[revTPSS] Al₆Ti₂Ta (C222, No. 21) (remark: doubtful: it includes the strain energy of another functional's geometry): ΔEf = -0.11 eV per atom